ReMoO₆ (P4mm, tetragonal) by AM05 => density of electronic states g(E) within roughly 0.4 eV on either side of the Fermi level 0.166 states/eV per atom